DFT results

(101)-oriented α-cristobalite SiO2 with a single-silanol surface concentration of 4.9 × 10¹⁴ cm⁻², N atom (in C6H18HfMgN3O; bonded to 2 C and Hf; one of 2 alike) of the adsorbed product of the step Mg-O-H* + Hf(NMe2)4 → Mg-O-Hf(NMe2)3* + HNMe2 (earlier: MgCp2 binds at O-H and loses Cp as CpH, then H2O replaces the grafted group's Cp with OH, releasing CpH), at a coverage of 0.61/nm² by r2SCAN ΔSCF on r2SCAN+rVV10 geometries (remark: not checked against measurements; the product may have lower forms) -> core-level N 1s binding-energy shift (relative to N bonded to 2 C and Hf in gaseous Hf(NMe2)4) 0.55 eV, initial-state part of the N 1s shift (relative to N bonded to 2 C and Hf in gaseous Hf(NMe2)4) 0.95 eV, final-state (screening) part of the N 1s shift (relative to N bonded to 2 C and Hf in gaseous Hf(NMe2)4) -0.40 eV
beta-silicon nitride, V_{N}–Ti_{Si} complex, charge -1, on the N site with 3 Si at 1.73 Å, atom: N with 2 Si at 1.69 to 1.70 Å and 1 Ti at 1.96 Å, 2.0 Å from the defect by PBEsol ΔSCF on r2SCAN geometries (remark: such values missed their lab check) -> core-level N 1s binding-energy shift (relative to the same site in the perfect crystal) -1.41 eV, core-level N 1s binding-energy shift (relative to the mean over N's sites in the perfect crystal) -1.31 eV
uncovered (0001) face of ruthenium, N atom (bonded to N, and to Ru of the surface) of intact adsorbed N2, at a coverage of 0.99/nm² by RPBE ΔSCF on r2SCAN+rVV10 geometries (remark: not checked against measurements) -> core-level N 1s binding-energy shift (relative to N bonded to N in gaseous N2, after adding the adsorbate-free surface's work function) -4.69 eV